Simulation summary

1. Fe6Sn23 (space group Fm-3m): r²SCAN largest local moment 2.50 μ_B, μ_0M_s 0.00 T, magnitude of the spin polarization at the Fermi level 0.00 %, energy of the lowest non-ferromagnetic order relative to the ferromagnetic state -49 meV per magnetic atom
2. kappa-phase Hf$_{9}$W$_{4}$Fe: r²SCAN (remark: the magnetic order is undecided) largest local moment 1.29 μ_B, μ_0M_s 0.00 T, magnitude of the spin polarization at the Fermi level 0.00 %, energy of the lowest non-ferromagnetic order relative to the ferromagnetic state -2 meV per magnetic atom
3. GdTiTaO$_{6}$ (space group #149): r²SCAN (remark: the magnetic order is undecided) largest local moment 6.88 μ_B, μ_0M_s 0.71 T, energy of the lowest non-ferromagnetic order relative to the ferromagnetic state 0.0 meV per magnetic atom
4. Pb$_{2}$EuI$_{6}$ (space group #166): r2SCAN+rVV10 (remark: the magnetic order is undecided) largest local moment 6.93 μ_B, μ_0M_s 0.21 T, energy of the lowest non-ferromagnetic order relative to the ferromagnetic state 0.0 meV per magnetic atom
5. Ba$_{2}$CaRhV$_{2}$F$_{14}$ (space group #15): r2SCAN+U (remark: the magnetic order is undecided) largest local moment 1.51 μ_B, μ_0M_s 0.21 T, energy of the lowest non-ferromagnetic order relative to the ferromagnetic state 0.0 meV per magnetic atom
6. ZrNbTe4 (space group C2/m): r²SCAN (remark: the magnetic order is undecided) largest local moment 0.26 μ_B, μ_0M_s 0.00 T, magnitude of the spin polarization at the Fermi level 0.00 %, energy of the lowest non-ferromagnetic order relative to the ferromagnetic state -1 meV per magnetic atom
7. Mo$_{2}$S$_{3}$ (space group #11): r²SCAN (remark: the magnetic order is undecided) largest local moment 0.11 μ_B, μ_0M_s 0.02 T, magnitude of the spin polarization at the Fermi level 32 %, energy of the lowest non-ferromagnetic order relative to the ferromagnetic state 4 meV per magnetic atom
8. Ba9Bi4H (space group I4/m): r2SCAN+rVV10 (remark: the magnetic order is undecided) largest local moment 0.11 μ_B, μ_0M_s 0.02 T, magnitude of the spin polarization at the Fermi level 61 %